First-principles data

| formula | space group | theory | result |
|---|---|---|---|
| GaMg₂AgS₄ | No. 31 | an optimally tuned hybrid (PBE-based, with a spin-orbit correction) | calculated lowest direct band gap minus fundamental band gap from the optimally tuned hybrid 0.00 eV |
| Bi3TeSe3 | P21/m | r²SCAN+rVV10 | elongation of the equilibrium crystal shape 1.14; Wulff shape flatness 2.14; surface area fraction of the dominant form on the equilibrium crystal shape 41 %; mean surface energy of the equilibrium morphology 0.21 J/m²; formation energy of a 5 nm nanoparticle -0.205 eV per atom; Wadell sphericity of the Wulff polyhedron 0.81 |
| PbSnB₂O₆ (0001) surface | No. 148 | r2SCAN | valence band maximum below the vacuum level 5.50 eV |
| GaInCuAgTe₄ | No. 82 | HSE06+D3 | calculated minimum direct band gap 1.27 eV; calculated electronic band gap Eg with SOC included 1.03 eV; calculated density 6.18 g/cm³; decomposition energy ΔEd (compound minus competing phases) 4 meV per atom |